Q: What does r²SCAN+D3(BJ) give for monoclinic Bi2Au9La (C2/m)?
A: The DOS near EF (about ±0.4 eV) is 0.409 states/eV per atom.

Q: What does DFT (PBEsol) give for Ti2Co3Pt3 (R-3m)?
A: The DOS near EF (about ±0.4 eV) is 0.757 states/eV per atom, the spin polarisation of the electronic states near the Fermi level is -53.15 %, the modulus of rigidity (Hill average) is 128.6 GPa, the Young's modulus (Voigt–Reuss–Hill average) is 326.7 GPa, the C11 is 446.2 GPa and the C12 is 160.3 GPa.

Task: estimate the N12 result for a substitutional Sc impurity at the Nb site (4-fold site) in gamma-Nb4N3 (I4/mmm) (1 out of 20).
Answer: DOS near EF (about ±0.4 eV) 0.448 states/eV per atom

Q: What does hybrid DFT (HSE06) give for a substitutional Ga impurity at the Pt site in tetragonal SnCuPdPt (I-4m2) (1 out of 8)?
A: The DOS near EF (about ±0.4 eV) is 0.316 states/eV per atom.

Task: estimate the HSE06+D3(BJ) result for a substitutional Se impurity at the S site (site 7 of 10) in monoclinic MoNbTa3S10 (Cm) (1 out of 30) (remark: doubtful: the cells may differ in a second way, such as a distortion that only some of them made, so their differences needn't come from the stated change).
Answer: DOS near EF (about ±0.4 eV) 0.406 states/eV per atom

Q: What does N12 give for tetragonal ScY3Mg2 (P4/mmm)?
A: The DOS near EF (about ±0.4 eV) is 1.401 states/eV per atom.

Task: estimate the optB88-vdW result for Ga3Al3NAs5 (Pm).
Answer: DOS near EF (about ±0.4 eV) 0.027 states/eV per atom

Task: estimate the SG4 result for La3Pt2NiIn3 (P31m).
Answer: DOS near EF (about ±0.4 eV) 0.681 states/eV per atom

Q: What does DFT (r2SCAN) give for a substitutional Mo impurity at the Ta site in tetragonal W3Ta2Ti (P4/mmm) (1 out of 8)?
A: The DOS near EF (about ±0.4 eV) is 0.967 states/eV per atom.

Task: estimate the hybrid DFT (HSE06) result for neutral Bi on the Pd site in orthorhombic BiPd2Ba5 (Fmmm) (32-atom supercell).
Answer: DOS near EF (about ±0.4 eV) 0.650 states/eV per atom

Q: What does hybrid DFT (HSE06) give for 1T-PtSe2 (P-3m1)?
A: The DOS near EF (about ±0.4 eV) is 0.128 states/eV per atom.

Task: estimate the DFT (r2SCAN) result for a substitutional Sr impurity at the La site (site 2 of 2) in rhombohedral Pt2CoIrLa6 (R3) (1 out of 24).
Answer: DOS near EF (about ±0.4 eV) 0.745 states/eV per atom

Task: estimate the HSE03 result for tetragonal Nb4Sc3LuSi4 (I4mm).
Answer: DOS near EF (about ±0.4 eV) 0.662 states/eV per atom

Task: estimate the r²SCAN+D3(BJ) result for a substitutional Hf impurity at the La site in orthorhombic AuPd2La (Pmma) (1 out of 8).
Answer: DOS near EF (about ±0.4 eV) 0.382 states/eV per atom

Task: estimate the DFT (PBEsol) result for neutral Sr on the In site in cubic InPd4Sr (F-43m) (24-atom supercell).
Answer: DOS near EF (about ±0.4 eV) 0.452 states/eV per atom

Task: estimate the HSE12s result for orthorhombic Al3CuRu2 (Pmma).
Answer: DOS near EF (about ±0.4 eV) 0.317 states/eV per atom

Q: What does DFT (r2SCAN) give for Co6Mg3AlSi2 (Immm)?
A: The DOS near EF (about ±0.4 eV) is 0.295 states/eV per atom, the modulus of rigidity (Hill average) is 121.2 GPa, the Young's modulus (Voigt–Reuss–Hill average) is 295.3 GPa, the Co2MgSi–Co2MgAl mixing energy (Fm-3m endmembers as reference) is -23.39 meV/atom, the Voigt-Reuss-Hill Poisson ratio ν_VRH is 0.218 and the polycrystalline longitudinal sound velocity is 7.397 km s⁻¹.

Task: estimate the HSEsol result for a substitutional Pb impurity at the As site (site 1 of 2) in hexagonal Sc4As3Te (P63/mmc) (1 out of 18).
Answer: DOS near EF (about ±0.4 eV) 0.212 states/eV per atom

Q: What does BEEF-vdW give for a substitutional Li impurity at the Mg site in tetragonal InNi2Mg (P4/mmm) (1 out of 8)?
A: The DOS near EF (about ±0.4 eV) is 0.564 states/eV per atom.

Task: estimate the OFR2 result for Hg substituting for Au in Au2Cu (I4/mmm) (1 in 18).
Answer: DOS near EF (about ±0.4 eV) 0.281 states/eV per atom

Task: estimate the hybrid DFT (HSE06) result for hexagonal Mn5Si3 (P63/mcm) (remark: doubtful: a missing or small moment may come from starting with too little spin, or none).
Answer: DOS near EF (about ±0.4 eV) 0.350 states/eV per atom

Q: What does r²SCAN+SOC give for monoclinic La4As3Se (P2/c)?
A: The DOS near EF (about ±0.4 eV) is 0.275 states/eV per atom.

Task: estimate the DFT (r2SCAN) result for a substitutional Hf impurity at the Zr site in tetragonal InFe2Zr2 (P4/mbm) (1 out of 12).
Answer: DOS near EF (about ±0.4 eV) 0.687 states/eV per atom, spin polarisation of the electronic states near the Fermi level -9.57 %, total magnetic moment per cell 19.02 Bohr magnetons and max. atomic spin moment ms 2.189 Bohr magnetons

Task: estimate the DFT (r2SCAN) result for a neutral vacancy on the As sublattice (next to 1 As, 1 Au and 2 Pt) in rhombohedral AuPt3As8 (R-3) (24-atom supercell).
Answer: DOS near EF (about ±0.4 eV) 0.259 states/eV per atom

Task: estimate the BLYP result for monoclinic Pd3Au4FeMn (Cm).
Answer: DOS near EF (about ±0.4 eV) 0.582 states/eV per atom, spin polarisation of the electronic states near the Fermi level -51.00 % and max. atomic spin moment ms 3.923 Bohr magnetons

Q: What does MS-B86bl give for a neutral Co-on-Ir antisite in W6IrCo (Pm-3) (32-atom cell)?
A: The DOS near EF (about ±0.4 eV) is 0.924 states/eV per atom, the spin polarisation of the electronic states near the Fermi level is -10.82 %, the total magnetic moment per cell is 9.096 Bohr magnetons and the max. atomic spin moment ms is 1.431 Bohr magnetons.

Q: What does DFT (r2SCAN) give for orthorhombic AuRh2Ba5 (Fmmm)?
A: The DOS near EF (about ±0.4 eV) is 0.648 states/eV per atom.

Task: estimate the DFT (PBEsol) result for a neutral vacancy on the Al sublattice in tetragonal AlTiN2 (I-42d) (32-atom supercell).
Answer: DOS near EF (about ±0.4 eV) 0.434 states/eV per atom

Q: What does hybrid DFT (HSE06) give for rhombohedral In2Au2Ni3 (R-3m)?
A: The DOS near EF (about ±0.4 eV) is 0.398 states/eV per atom.

Q: What does DFT (r2SCAN) give for a substitutional Zr impurity at the Ti site in rhombohedral CuCo3TaTi (R3m) (1 out of 4)?
A: The DOS near EF (about ±0.4 eV) is 1.215 states/eV per atom.

Q: What does DFT-LDA give for a substitutional Ca impurity at the Sn site in A15 SnNb3 (Pm-3n) (1 out of 8)?
A: The DOS near EF (about ±0.4 eV) is 1.137 states/eV per atom.

Q: What does rMS-RPBEl give for a substitutional Pd impurity at the Au site in tetragonal Sn4Ag3AuBa2 (P-4m2) (1 out of 4)?
A: The DOS near EF (about ±0.4 eV) is 0.476 states/eV per atom.